BaRhPd (#74)
functional: r²SCAN
mean absorption cross section per unit volume of a small sphere in water at wavelengths from 700 to 1350 nm: 5.9 μm² per μm³
mean absorption cross section per unit volume of a small sphere in water at wavelengths from 400 to 700 nm: 15.8 μm² per μm³

ScZr2Ru2Cu (#164), wavelength: 633, thickness: 10
functional: PBE
mean absorption cross section per unit volume of a small sphere in water at wavelengths from 700 to 1350 nm: 4.9 μm² per μm³
mean imaginary relative permittivity ε″ due to interband transitions in the 800–2500 nm range: 39.5

NiSb2 (#205)
functional: r²SCAN
mean absorption cross section per unit volume of a small sphere in water at wavelengths from 700 to 1350 nm: 2.5 μm² per μm³
mean absorption cross section per unit volume of a small sphere in water at wavelengths from 400 to 700 nm: 8.6 μm² per μm³

ZrRu2Zn (#225)
functional: r²SCAN+rVV10
mean absorption cross section per unit volume of a small sphere in water at wavelengths from 700 to 1350 nm: 5.1 μm² per μm³
mean absorption cross section per unit volume of a small sphere in water at wavelengths from 400 to 700 nm: 13.9 μm² per μm³

BaPd2Cd2 (I4/mmm)
functional: r²SCAN
mean absorption cross section per unit volume of a small sphere in water at wavelengths from 700 to 1350 nm: 6.8 μm² per μm³
mean absorption cross section per unit volume of a small sphere in water at wavelengths from 400 to 700 nm: 23.2 μm² per μm³

BaPtGa (#198)
functional: r²SCAN
mean absorption cross section per unit volume of a small sphere in water at wavelengths from 700 to 1350 nm: 9.2 μm² per μm³
mean absorption cross section per unit volume of a small sphere in water at wavelengths from 400 to 700 nm: 17.3 μm² per μm³

Ca2Cu (#62)
functional: r²SCAN+rVV10
mean absorption cross section per unit volume of a small sphere in water at wavelengths from 700 to 1350 nm: 4.7 μm² per μm³
mean absorption cross section per unit volume of a small sphere in water at wavelengths from 400 to 700 nm: 59.7 μm² per μm³

Sn5Sb4Te3 (#156)
functional: r²SCAN+rVV10
mean absorption cross section per unit volume of a small sphere in water at wavelengths from 700 to 1350 nm: 1.8 μm² per μm³
mean absorption cross section per unit volume of a small sphere in water at wavelengths from 400 to 700 nm: 7.6 μm² per μm³

CuAs2 (Pa-3)
functional: r²SCAN
mean absorption cross section per unit volume of a small sphere in water at wavelengths from 700 to 1350 nm: 3.3 μm² per μm³
mean absorption cross section per unit volume of a small sphere in water at wavelengths from 400 to 700 nm: 9.6 μm² per μm³

BaPd2Ge2 (#139)
functional: r²SCAN
mean absorption cross section per unit volume of a small sphere in water at wavelengths from 700 to 1350 nm: 7.6 μm² per μm³
mean absorption cross section per unit volume of a small sphere in water at wavelengths from 400 to 700 nm: 30.8 μm² per μm³

Mg2Cu3Zn (R-3m), wavelength: 633, thickness: 10
functional: PBE
mean absorption cross section per unit volume of a small sphere in water at wavelengths from 700 to 1350 nm: 2.5 μm² per μm³
mean imaginary relative permittivity ε″ due to interband transitions in the 800–2500 nm range: 29.7

NiPtIn2Sn2 (#115)
functional: r²SCAN
mean absorption cross section per unit volume of a small sphere in water at wavelengths from 700 to 1350 nm: 7.2 μm² per μm³
mean absorption cross section per unit volume of a small sphere in water at wavelengths from 400 to 700 nm: 12.4 μm² per μm³

Sr6PdCd2 (P-62m)
functional: r²SCAN
mean absorption cross section per unit volume of a small sphere in water at wavelengths from 700 to 1350 nm: 6.4 μm² per μm³
mean absorption cross section per unit volume of a small sphere in water at wavelengths from 400 to 700 nm: 54.9 μm² per μm³

SrCaPt (#62)
functional: r²SCAN
mean absorption cross section per unit volume of a small sphere in water at wavelengths from 700 to 1350 nm: 5.1 μm² per μm³
mean absorption cross section per unit volume of a small sphere in water at wavelengths from 400 to 700 nm: 35.1 μm² per μm³

Ca2Pt2Cd (#71)
functional: r²SCAN
mean absorption cross section per unit volume of a small sphere in water at wavelengths from 700 to 1350 nm: 10.0 μm² per μm³
mean absorption cross section per unit volume of a small sphere in water at wavelengths from 400 to 700 nm: 20.8 μm² per μm³

Hf2S (#194)
functional: r²SCAN
mean absorption cross section per unit volume of a small sphere in water at wavelengths from 700 to 1350 nm: 5.8 μm² per μm³
mean absorption cross section per unit volume of a small sphere in water at wavelengths from 400 to 700 nm: 17.7 μm² per μm³

Lu2Mg3Pd5 (R-3m)
functional: r²SCAN
mean absorption cross section per unit volume of a small sphere in water at wavelengths from 700 to 1350 nm: 2.2 μm² per μm³
mean absorption cross section per unit volume of a small sphere in water at wavelengths from 400 to 700 nm: 38.3 μm² per μm³

LuPdGa2 (#63)
functional: r²SCAN
mean absorption cross section per unit volume of a small sphere in water at wavelengths from 700 to 1350 nm: 5.6 μm² per μm³
mean absorption cross section per unit volume of a small sphere in water at wavelengths from 400 to 700 nm: 17.4 μm² per μm³

LiPtSb (F-43m), wavelength: 633, thickness: 10
functional: PBEsol
mean absorption cross section per unit volume of a small sphere in water at wavelengths from 700 to 1350 nm: 2.4 μm² per μm³
mean imaginary relative permittivity ε″ due to interband transitions in the 800–2500 nm range: 18.2

Sc2ZrS4 (#123)
functional: r²SCAN
mean absorption cross section per unit volume of a small sphere in water at wavelengths from 700 to 1350 nm: 24.3 μm² per μm³
mean absorption cross section per unit volume of a small sphere in water at wavelengths from 400 to 700 nm: 13.1 μm² per μm³

Y4NiZn3 (Im-3m)
functional: r²SCAN
mean absorption cross section per unit volume of a small sphere in water at wavelengths from 700 to 1350 nm: 8.9 μm² per μm³
mean absorption cross section per unit volume of a small sphere in water at wavelengths from 400 to 700 nm: 18.3 μm² per μm³

MgZrRu2 (Fm-3m)
functional: r²SCAN+rVV10
mean absorption cross section per unit volume of a small sphere in water at wavelengths from 700 to 1350 nm: 3.5 μm² per μm³
mean absorption cross section per unit volume of a small sphere in water at wavelengths from 400 to 700 nm: 16.2 μm² per μm³

AgSn5Sb3P (R3m)
functional: r²SCAN
mean absorption cross section per unit volume of a small sphere in water at wavelengths from 700 to 1350 nm: 2.1 μm² per μm³
mean absorption cross section per unit volume of a small sphere in water at wavelengths from 400 to 700 nm: 6.6 μm² per μm³

NiZn3 (#225)
functional: r²SCAN
mean absorption cross section per unit volume of a small sphere in water at wavelengths from 700 to 1350 nm: 5.9 μm² per μm³
mean absorption cross section per unit volume of a small sphere in water at wavelengths from 400 to 700 nm: 15.7 μm² per μm³

SnSb (#164)
functional: r²SCAN+rVV10
mean absorption cross section per unit volume of a small sphere in water at wavelengths from 700 to 1350 nm: 1.2 μm² per μm³
mean absorption cross section per unit volume of a small sphere in water at wavelengths from 400 to 700 nm: 5.1 μm² per μm³

MgAuGa4 (#140), wavelength: 633, thickness: 10
functional: PBEsol
mean absorption cross section per unit volume of a small sphere in water at wavelengths from 700 to 1350 nm: 2.1 μm² per μm³
mean imaginary relative permittivity ε″ due to interband transitions in the 800–2500 nm range: 72.4

AuGa8 (#139), wavelength: 633, thickness: 10
functional: PBEsol
mean absorption cross section per unit volume of a small sphere in water at wavelengths from 700 to 1350 nm: 0.8 μm² per μm³
mean imaginary relative permittivity ε″ due to interband transitions in the 800–2500 nm range: 106.6

ZrWTc2 (Fm-3m)
functional: r²SCAN
mean absorption cross section per unit volume of a small sphere in water at wavelengths from 700 to 1350 nm: 2.8 μm² per μm³
mean absorption cross section per unit volume of a small sphere in water at wavelengths from 400 to 700 nm: 7.0 μm² per μm³

CdIn2Sn2 (#164)
functional: r²SCAN+rVV10
mean absorption cross section per unit volume of a small sphere in water at wavelengths from 700 to 1350 nm: 1.0 μm² per μm³
mean absorption cross section per unit volume of a small sphere in water at wavelengths from 400 to 700 nm: 3.6 μm² per μm³

YRu2OsB2 (#65)
functional: r²SCAN
mean absorption cross section per unit volume of a small sphere in water at wavelengths from 700 to 1350 nm: 4.5 μm² per μm³
mean absorption cross section per unit volume of a small sphere in water at wavelengths from 400 to 700 nm: 17.1 μm² per μm³

Au4Sn5 (#44)
functional: r²SCAN+rVV10
mean absorption cross section per unit volume of a small sphere in water at wavelengths from 700 to 1350 nm: 2.4 μm² per μm³
mean absorption cross section per unit volume of a small sphere in water at wavelengths from 400 to 700 nm: 12.2 μm² per μm³

ScTiSi (#129), wavelength: 633, thickness: 10
functional: PBEsol
mean absorption cross section per unit volume of a small sphere in water at wavelengths from 700 to 1350 nm: 5.2 μm² per μm³
mean imaginary relative permittivity ε″ due to interband transitions in the 800–2500 nm range: 26.2